Computed values

| Crystal | Symmetry | Functional | Result |
|---|---|---|---|
| tetragonal CrPaSi2O8 | I-4m2 | r2SCAN+U | me* in the ab plane 5.3 m_0 |
| triclinic NaPb2AlF8 | P-1 | r2SCAN | electron effective mass at 14° from [1−10] 0.66 m_0; electron effective mass at 24° from [110] 1.0 m_0; conduction-band effective mass at 19° from the c axis 1.3 m_0 |